At the HSE06 level, Au5AgPtCd (Immm, orthorhombic) shows a longitudinal acoustic velocity (polycrystalline average) of 3.250 km s⁻¹, an aggregate shear-wave velocity VS of 1.263 km s⁻¹ and an elastic Debye temperature θD of 164.4 K.
At the LDA level, Ni9Ga2Ge (P-3m1) shows a density of electronic states g(E) within roughly 0.4 eV on either side of the Fermi level of 1.079 states/eV per atom and a largest local spin magnetic moment μ_spin of 0.000 μB.
At the PBE0-1/3 level, Ga3Cs3Sb2AsH3 (R3, rhombohedral) shows a volume of 26.9 Å³/atom.
At the HISS level, CdLiKO2 (C2/m, monoclinic) shows a calculated band-gap energy of 3.31 eV.
At the MACE-MPA-0 (machine-learned potential) level, Al2W (Cmcm, orthorhombic) shows an E_f of -0.10 eV per atom.
According to PET-OMAD-S (machine-learned potential), WTa5N6 (P-6, hexagonal) has a volume of 11.1 Å³/atom.
At the GW (G0W0@PBEsol) level, Al3InSb4 (R3m, rhombohedral) shows a calculated band-gap energy of 1.31 eV.
According to PET-MAD-S 1.6 (machine-learned potential), ZnCu2SiS2Te2 (C2, monoclinic) has a polycrystalline shear modulus in the Voigt-Reuss-Hill approximation of 30.77 GPa, a VRH-averaged elastic modulus E of 79.92 GPa, a VRH Poisson's ratio of 0.298, a longitudinal acoustic velocity (polycrystalline average) of 4.572 km s⁻¹, an aggregate shear-wave velocity VS of 2.450 km s⁻¹ and an elastic Debye temperature θD of 291.4 K.
According to BLYP, BeCdSe2 (Pmn21) has an E_f of -0.72 eV per atom.
According to r²SCAN+rVV10, Ga3AlP2Sb2 (Cmm2) (+1.5% uniaxial strain along [001]) has a volume of 24.3 Å³/atom.
According to Stillinger-Weber (force field), Cd5S3Te2 (I-4m2, tetragonal) has a C44 of 33.44 GPa, a VRH Poisson's ratio of 0.268, a longitudinal acoustic velocity (polycrystalline average) of 4.059 km s⁻¹, an aggregate shear-wave velocity VS of 2.284 km s⁻¹ and an elastic Debye temperature θD of 248.6 K.
At the PET-OMat-S+D3(BJ) (machine-learned potential) level, NbAlO4 (I-4m2, tetragonal) shows a volume of 11.7 Å³/atom.
According to r2SCAN, Ni4CaS8 (R-3m, rhombohedral) has an E_f of -0.61 eV per atom.
At the HSE06 level, Sn4PbTe5 (R-3m, rhombohedral) shows a calculated smallest valence-to-conduction band gap at the same k-point of 0.417 eV.
At the r2SCAN level, Ga3AlN2Sb2 (P3m1) shows an E_f of -0.33 eV per atom.
According to SevenNet-l3i5 (machine-learned potential), RuNiCu2Al4 (Pmmm) (remark: without LO-TO splitting) has a maximum zone-center phonon frequency (no LO-TO splitting) of 329 cm⁻¹.
According to PET-OMat-S (machine-learned potential), AgAuZr2 (Cmmm, orthorhombic) (on the lattice of Zr2AuZn) has a softest optical mode frequency at q = 0 (negative if unstable) of 65.72 cm⁻¹.
According to LDA, MoZrS4 (Pm, monoclinic) (+3% biaxial strain in the (001) plane) has a density of electronic states g(E) within roughly 0.2 eV on either side of the Fermi level of 0.706 states/eV per atom, an energy difference ΔE with respect to the unstrained lattice of 21.92 meV/atom and a mean in-plane stress σ∥ (positive = tensile) of 6.082 GPa.
At the optB88-vdW level, SrZnCuGe2 (I-4m2) shows a density of electronic states g(E) within roughly 0.2 eV on either side of the Fermi level of 0.243 states/eV per atom.
At the HSE06 level, SnGaV4C2 (P-6m2, hexagonal) shows a density of electronic states g(E) within roughly 0.2 eV on either side of the Fermi level of 0.402 states/eV per atom.
According to r2SCAN, NaAgBr2 (R-3m) has an E_f of -1.21 eV per atom.
At the WC level, CdHg4Zn3Te8 (P3m1) (remark: doubtful: it includes the strain energy of another functional's geometry) shows an E_f of -0.22 eV per atom.
At the PBEsol level, Al2NP (Pmc21) (at 8 GPa) shows a volume of 13.9 Å³/atom.
At the MACE-MPA-0 (machine-learned potential) level, Ga2MnBaGe (P4/mmm, tetragonal) (+2.4% biaxial strain in the (100) plane) (remark: without LO-TO splitting) shows a maximum zone-center phonon frequency (no LO-TO splitting) of 258 cm⁻¹.
According to SCAN, HgMgLi2As2 (P-4m2, tetragonal) (remark: doubtful: it includes the strain energy of another functional's geometry) has an E_f of -0.61 eV per atom.
According to r2SCAN, Al4GaN5 (I4/m, tetragonal) (+1% uniaxial strain along [001]) has a unit-cell parameter a of 6.428 Å, a lattice parameter c of 4.114 Å, a density ρ of 4.840 g/cc, a mean distance to the closest neighbouring atom of 2.008 Å, a shortest N nearest-neighbour distance of 1.998 Å and a first-shell N bond distance (max.) of 2.075 Å.
At the r2SCAN level, Ga2InN3 (P3m1, trigonal) (+1.2% biaxial strain in the (0001) plane) shows an energy difference ΔE with respect to the unstrained lattice of 4.017 meV/atom and a mean in-plane stress σ∥ (positive = tensile) of 4.136 GPa.
At the r2SCAN level, GaAl3P2As2 (Amm2, orthorhombic) (+1.6% uniaxial strain along [100]) shows an energy difference ΔE with respect to the unstrained lattice of 2.174 meV/atom and an axial stress under uniaxial loading (tensile positive) of 1.999 GPa.
According to PBEsol+D3, Zn4SeSPo2 (I-4) has a volume of 25.2 Å³/atom.
At the LDA level, AuPt2Sn (P4/mmm) shows a volume of 16.5 Å³/atom.
At the HSE06 level, InPd (Pm-3m, cubic) (+1.6% uniaxial strain along [110]) shows a density of electronic states g(E) within roughly 0.2 eV on either side of the Fermi level of 0.265 states/eV per atom, an average vF of 12.96 10⁵ m/s, an energy difference ΔE with respect to the unstrained lattice of 2.059 meV/atom and an axial stress under uniaxial loading (tensile positive) of 1.943 GPa.
According to vdW-DF3-opt1, SnPb2MgSe4 (P2/m, monoclinic) has an E_f of -0.69 eV per atom.